1. thermal ALD of Ru on Ru(0001) using RuF₅ and Zn(C₂H₅)₂, doses: 10 Pa for 2 s then 100 Pa for 10 s, with 5 s purges: a mean-field microkinetic model on r2SCAN+rVV10//rev-vdW-DF2 (worse than guessing on published processes) (remark: this model missed its lab check; no growth of Ru, with solid C favoured; that may be false, as this functional puts deposition too far uphill; the co-reactant alone keeps depositing its own metal; not yet steady; the outcome rests on a by-product's vapour pressure, which is very unsure; a gap in growth may be false, as a full layer can jam in the model) net Ru GPC at 200 °C 0.00 atoms/nm²